Computed values

We ran r2SCAN on Ga-site Mg (Mg(Ga)) in ordered Ga0.75Al0.25P [P-43m, #215] (alloy with ordered site occupancies) and found that its Bader charge of the Mg atom in charge state -1 is 1.61 e.